formula & space group & system & method & remark & average phonon-defect scattering rate at 1.5 THz due to force-constant changes only [ns⁻¹] & average phonon-defect scattering rate at 2 THz due to force-constant changes only [ns⁻¹] & average phonon-defect scattering rate at 3 THz due to force-constant changes only [ns⁻¹] & average phonon-defect scattering rate at 4 THz due to force-constant changes only [ns⁻¹] & average phonon-defect scattering rate at 6 THz due to force-constant changes only [ns⁻¹] & average phonon-defect scattering rate at 8 THz due to force-constant changes only [ns⁻¹] \\
\hline
α-Ga2O3 & R-3c & In on Ga's site, neutral, 1e20 defects/cm³ & HSE06 (partly with r2SCAN force constants) + T-matrix and Boltzmann transport & the same calculation in r2SCAN missed its lab check & 0.15 & 0.53 & 3.9 & 18 & 11 & 33 \\